Calculated properties

When FeCoNi₂ (I4/mmm, no. 139) (+2.4% equibiaxial strain in (001)) is calculated with r²SCAN, the volume per atom is 11.1 Å3/atom. We ran PBEsol on Zr₂PdSi₂ (Immm, no. 71) (at 1.5 GPa) and found that its near-Fermi-level density of states (DOS, window half-width ≈ 0.2 eV) is 0.619 states/eV per atom.